Simulation summary

With DFT-HSE06, we obtain for vacancy-assisted diffusion of substitutional gallium on zinc sites in ZnO (wurtzite, singly negative) (remark: this method missed its lab check) a migration barrier (within the (0 0 1) plane) of 1.55 eV.

With r2SCAN on a learned potential's paths, we obtain for nitrogen vacancy hopping in eta-Ta<sub>2</sub>N<sub>3</sub> (path: the easiest) a migration barrier of 1.74 eV.

Calculations on Mn migration by the vacancy mechanism in Mn2CoGe (Imm2) (path: the easiest) with r2SCAN on a learned potential's paths yield a migration barrier of 0.79 eV.

Calculations on Mn migration by the interstitial mechanism in Al2O3 (C2/m) (θ-phase, charge +2, unpaired electrons: 5) with DFT-HSE06 yield a migration barrier (along [0 1 0]) of 0.75 eV.